DFT results

[r2SCAN+rVV10] PtTlPb (F-43m): compression modulus = 81 GPa
[DFT-r2SCAN] MnSi2 (I4/mmm): compression modulus = 176 GPa